Computed values

compound; symmetry; system; theory; shear modulus (Hill average) [GPa]; Young's modulus (Hill average) [GPa]; elastic constant C11 [GPa]; elastic constant C12 [GPa]; elastic constant C13 [GPa]; elastic constant C33 [GPa]
MnRh₂Al₄; P4/mmm; constrained to the MnRh₂Cd₄ lattice; MACE-MPA-0 (machine-learned potential); 30.55; 67.59; 80.11; -7.93; 16.32; 48.19